Computed values

Formula, Symmetry, Theory, Result
Hf2NiAl, Pmm2, DFT (PBEsol), lowest zone-center optical phonon frequency (negative if imaginary) 66.06 cm-1
Zn2RhCu, P4mm, PET-OMat-S (machine-learned potential), volume 14 Å^3/atom